DFT results

DFT (r2SCAN) gives ordered Si1.5Ge0.5C3 in Cm, #8 a mean electron effective mass of 0.35 electron masses.
r²SCAN+D3(BJ) predicts that a sheet of ZrSnS2Se2 in Pmn21, #31 (1L nanosheet) (remark: doubtful: it includes the strain energy of another functional's geometry) has a formation energy of -0.98 eV per atom.
BLYP+D3(BJ) predicts that the (001) facet of silver selenate (Ag2SeO4) in Fddd, #70 (15.7-Å-thick slab) has an ionization potential of 5.95 eV.
PET-MAD-S 1.6 (machine-learned potential) predicts that Ti6CuAlGa in P-6 has a volume of 16.3 Å³ per atom.
hybrid DFT (HSE06) gives the (110) facet of La2OSe2 in Cmc21, #36 (16.1-Å-thick slab) (remark: doubtful: it includes the strain energy of another functional's geometry) a surface energy of 0.87 J/m².
DFT (r2SCAN) gives a neutral potassium monovacancy in elpasolite K2NaCrF6 (30 atoms per supercell) a mean outward shift of the defect site's first shell of neighbours of 0.070 Å and a largest shift of a host atom of 0.114 Å.
MACE-MPA-0 (machine-learned potential) gives Np2NSb in R-3m a shear modulus (Hill average) of 25.02 GPa, a Young's modulus (Hill average) of 68.32 GPa, an elastic constant C11 of 105.1 GPa, an elastic constant C12 of 53.27 GPa, an elastic constant C13 of 96.64 GPa and an elastic constant C33 of 162.1 GPa.
TM predicts that the (100) facet of CsMgBi in P4/nmm, #129 (12.5-Å-thick slab) (remark: doubtful: it includes the strain energy of another functional's geometry) has a surface energy of 0.41 J/m².